Within PET-OMat-S (machine-learned potential), Na2Rb2SSe (#99) is found to have a mean atomic volume of 34.3 Å3/atom.
Within hybrid DFT (HSE06), Cr2MgO5 (#63) is found to have a calculated bandgap energy of 0.00 eV.
HgI4InSnTl (#8) was studied in DFT (PBEsol), where its mean atomic volume equals 36.1 Å3/atom.
SiN2 (Pa-3) (+1.5% uniaxial strain along [110]) was studied in DFT (PBEsol), where its ε_s equals 11.3.
Within HISS, CoNiZr2 (#11) is found to have a mean atomic volume of 16.0 Å3/atom.
Gd3OSc (#221) (at 3 GPa) was studied in WC (remark: not the ground state), where its density of states N(E) averaged over approximately E_F ± 0.2 eV equals 0.939 states/eV per atom, its degree of spin polarisation around E_F equals -28.01 % and its maximum atom-resolved spin moment equals 6.978 μ_B.
zinc aluminum selenide (ZnAl2Se4) (#121) was studied in DFT (r2SCAN), where its lowest zone-center optical phonon frequency (negative if imaginary) equals 91.97 1/cm, its mean κ_lat (T = 300 K) equals 9.955 W m-1 K-1, its lattice thermal conductivity perpendicular to the c axis at room temperature equals 10.62 W m-1 K-1, its lattice thermal conductivity κ_L along c at room temperature equals 8.626 W m-1 K-1 and its orientation-averaged phonon thermal conductivity at room temperature for isotopically pure material equals 10.39 W m-1 K-1.
PbSn2Ta9 (#12) was studied in SCAN+rVV10, where its calculated bandgap energy equals 0.00 eV.